Calculated properties

HSE06 run on HfO2/SiO2 on Si(001) (model 2), O atom (bonded to 2 Si at 1.60 to 1.67 Å with an angle of 139°; 1.6 Å from the defect's centre; 0.1 Å into the Si from the Si/SiO2 interface at the channel's upper face) at a Si dangling bond (backed by two Si and one O) (charge +1; 1.0 Å into the Si from the Si/SiO2 interface at the channel's upper face) in a stack (remark: one small model of the interface) finished: intrinsic-atomic-orbital (IAO) charge of O (ground state) = -0.86 e
HSE06 run on SiO2 on Si(001) (model 3), O atom (bonded to 2 Si at 1.64 to 1.65 Å with an angle of 141°; 0.4 Å into the Si from the interface) in a stack (remark: one small model of the interface) finished: intrinsic-atomic-orbital (IAO) charge of O (ground state) = -0.88 e